{"formula": "amorphous multicomponent oxide with In, Ga and Zn cations in a mole ratio of 2:1:3", "case": "O atom (bonded to 2 In and 2 Zn at 1.88 to 2.22 Å), pristine, quenched model 3", "xc": "r2SCAN with semicore states", "remark": "such values missed their lab check; a learned potential made the glass", "¹⁷O quadrupole coupling C_Q (eQV_zz/h) [MHz]": 3.26}
{"formula": "amorphous In-Ga-Zn oxide (In:Ga:Zn = 2:2:1)", "case": "O atom (of a hydroxyl; neighbours Ga at 1.88 Å (which has 4 O), Ga at 1.96 Å (4 O); H at 0.991 Å; 0.99 Å from the defect) at interstitial H (charge +1; as a hydroxyl; nearest metals Ga at 2.4 Å, Ga at 2.4 Å, In at 2.9 Å, In at 3.1 Å and Ga at 3.1 Å), 1 eV broadening, energy scale calibrated to ZnO's measured peak", "xc": "r2SCAN with a full core hole", "remark": "such values missed their lab check; a learned potential made the glass", "onset energy of the oxygen K-edge NEXAFS spectrum at the 0.25 Mb level [eV]": 534.18, "center of mass of the O K-edge XAS spectrum between 528 and 548 eV [eV]": 539.72, "E_peak (O K-edge XAS, peak 1 of 2) [eV]": 537.7, "energy position of oxygen K-edge XANES peak 2 of 2 [eV]": 539.7}
{"formula": "electron-impact fragmentation of MoCl₅(NH₂) gas into the anion MoCl₅⁻ and the cation NH₂⁺", "xc": "CCSD(T)//ωB97X-D3(BJ)", "remark": "not checked against measurements; a large triples correction", "thermodynamic threshold (T = 0 K) [eV]": 8.55}
{"formula": "amorphous HfO₂ on single-layer MoS₂", "case": "interstitial H (charge +1; 5.4 Å into the amorphous HfO2 from the interface; nearest its centre are H at 0.0 Å, O at 1.0 Å and O at 1.7 Å) in a stack", "xc": "PBEsol on HSE06+D3(BJ) geometries", "remark": "atoms' shifts narrowly missed their lab check; one small model of the interface", "initial-state contribution to the defect-induced O 1s binding-energy shift of an atom 1.0 Å from the defect's center [eV]": 1.32, "initial-state contribution to the defect-induced O 1s binding-energy shift of an atom 1.7 Å from the defect's center [eV]": 0.33, "initial-state contribution to the defect-induced O 1s binding-energy shift of an atom 2.4 Å from the defect's center [eV]": 0.20, "initial-state contribution to the defect-induced Hf 4f binding-energy shift of an atom 2.6 Å from the defect's center [eV]": 0.31, "initial-state contribution to the defect-induced O 1s binding-energy shift of an atom 2.6 Å from the defect's center [eV]": 0.18, "initial-state contribution to the defect-induced Hf 4f binding-energy shift of an atom 2.7 Å from the defect's center [eV]": 0.18}